Computed values

[ωB97M-V//ωB97X-D3(BJ)] gas-phase dissociative ionization e⁻ + TaCl4(NMe2) → TaCl4 + NMe2⁺ (rearranged) + 2 e⁻ (remark: not checked against measurements): thermochemical reaction threshold ΔE(0 K) = 8.90 eV
[RPBE//rev-vdW-DF2] Si₂H₆* → 2 SiH₃* on mixed Ni/Si-terminated NiSi(111) with 2.6 PF₃/nm² preadsorbed, supercell area of 1.16 nm² (remark: the surface itself rearranges; the layer rearranges into a higher form than its reference, and a lower one may exist): reverse activation barrier from the separately adsorbed products = 2.29 eV
[PBEsol on HSE06 geometries] theta-Al2O3 in C2/m, Ga on Al's site next to Hf on Al's site, charge 0, spin 1/2, on the Al site with 4 O at a mean 1.77 Å and the Al site with 6 O at a mean 1.93 Å, about C1 symmetry, nucleus: O with 1 Al at 1.79 Å, 1 Ga at 1.87 Å and 1 Hf at 2.02 Å, 2.02 Å from the atom with the most spin (remark: this charge is never the stable one): isotropic hyperfine parameter a for ¹⁷O = -73.4 MHz, ¹⁷O dipolar hyperfine coupling T (A∥ = a_iso + 2T) = -13.9 MHz, ¹⁷O quadrupole coupling constant = -2.42 MHz, atomic spin population (Voronoi partitioning) = 0.102 electrons
[HSE06 on r2SCAN+rVV10 geometries] Pca2₁ ZrO₂:N (3.12% anion-site substitution, 1.56% of O sites vacant for charge compensation), (001) film, +2% biaxial, Zr₃₂O₆₁N₂ cell, uniform reversal (polar and spacer layers interchange): calculated energy gap (at the transition state) = 3.96 eV
[TASK on r2SCAN geometries] AlSb (F-43m) with O on 6.25% of the Sb sites (1.1×10²¹ cm⁻³), periodic array of neutral dopants, at the undoped r2SCAN+rVV10 lattice, site symmetry 3m, no spin-orbit coupling (remark: not checked against measurements): calculated mean position of the lowest impurity band in the majority spin channel within the gap above E_VBM = 0.45 eV, calculated bottom of the lowest majority-spin dopant-induced band in the gap, with respect to the VBM = 0.24 eV, calculated upper edge of the lowest majority-spin in-gap impurity band above the VBM = 0.52 eV, electron occupancy of the lowest spin-up (majority) impurity band in the gap = 100 %, oxygen share of the lowest majority-spin impurity-derived band in the band gap = 7 %, fraction on the neighbours of O of the lowest majority-spin impurity band in the gap = 27 %
[HISS] monoclinic HfO2 in P21/c, Ba on Hf's site next to interstitial H, net spin 1 μB at charge 0 and 0 μB at charge -1, in a metastable form at charge -1 (remark: one charge is never the lowest (negative U); such values missed their lab check): vertical PL energy, conduction band electron captured by the defect at q = 0 = 2.95 eV, vertical absorption energy for exciting an electron from the defect at charge -1 to the conduction band = 6.13 eV
[PBEsol on HSE06 geometries] β-gallium(III) oxide in C2/m, monoclinic, Br on the O site, charge +2, spin 1/2, on the O site with 3 Ga at a mean 1.91 Å, about C1 symmetry, nucleus: Ga with 6 O at 1.92 to 2.16 Å, 2.16 Å from the atom with the most spin (remark: this charge is never the stable one): C_Q(⁶⁹Ga) = 19.6 MHz, atomic spin population (Voronoi partitioning) = 0.000 electrons
[r2SCAN] β-silicon nitride, C–C complex (C_Si–C_Si), total magnetic moment 1 μB for q = -1 and 0 μB for q = -2, metastable configuration at q = -1 (remark: one charge is never the lowest (negative U); such values missed their lab check): ħω_eff, charge state q = -1, along the -1/-2 configuration coordinate = 49 meV, E(q = -2, R_eq of q = -1) − E(q = -2, R_eq of q = -2) = 0.65 eV, Huang-Rhys parameter for charge state -2, from the relaxed geometry of charge state -1 = 7.3, ħω_eff, charge state q = -2, along the -1/-2 configuration coordinate = 77 meV, spectral width of the emission at T = 0 K (e⁻ capture, initial q = -1) = 0.65 eV
[HSE06] 4H-SiC in P63mc, P on C's site next to Ti on Si's site, 4H polytype, charge 0, spin 1/2, on the quasi-cubic site of C and the quasi-cubic site of Si, about Cs symmetry, nucleus: C with 4 Si at 1.87 to 1.89 Å, 4.04 Å from the atom with the most spin, mean of 2 alike (remark: not fully relaxed): isotropic ¹³C hyperfine coupling constant = 14.8 MHz, dipolar part of the ¹³C hyperfine interaction, (A∥ − A_iso)/2 = 0.97 MHz, atomic spin population (Voronoi partitioning) = 0.010 electrons, s contribution to the site's PAW-sphere spin magnetisation = 0.002 electrons, p contribution to the site's PAW-sphere spin magnetisation = 0.004 electrons
[harmonic transition-state theory on rev-vdW-DF2] elementary step Al(CH₃CH(CH₂)CH₃)3Cl* → Al(CH₃CH(CH₂)CH₃)2Cl* + CH₃CH(CH₂)CH₃* over the Al-terminated (10-11) surface of Ni₂Al₃ (remark: this method missed its lab check on barriers; an earlier saddle may be higher): base-10 logarithm of the forward reaction rate constant in s⁻¹ at 200 °C = 8.3, base-10 logarithm of the forward reaction rate constant in s⁻¹ at 300 °C = 9.2, base-10 logarithm of the forward reaction rate constant in s⁻¹ at 400 °C = 9.8, log10 of the backward rate constant in site⁻¹ s⁻¹ at 300 °C and unit coverages = 0.5
[r2SCAN] amorphous InGaO_x (In/Ga = 1/2), 11 non-hydroxyl O atoms (those within 4 Å of the defect) at interstitial H (charge -1; as a hydroxyl; nearest metals Ga at 2.4 Å, Ga at 2.5 Å, Ga at 2.5 Å, In at 2.9 Å and Ga at 3.2 Å) (remark: not checked against measurements; a learned potential made the glass; metals trap two of the electrons, and in HSE06 such forms are almost never as stable as charge +1; without the cell's charged background, about 0.2 eV higher per unit of positive charge): mean initial-state O 1s core-level shift (CLS) in binding energy vs. the same atoms without the defect = -0.23 eV
[PBEsol] F at the Ir(111)/β-Si₃N₄(0001) coincidence interface, one solute per 1.60 nm² of interface, lattice-matched at 25:3 surface cells with a 30° twist, mismatch strain of 3.2% and 3.2% taken up by Si₃N₄ (remark: the same calculation in r2SCAN missed its lab check; an idealized interface, with no sites tried inside the Si3N4; the fracture surfaces are metastable): free-surface minus interface segregation energy per solute atom (Rice-Wang, negative = embrittling), with the solute on the Ir fracture surface = 0.12 eV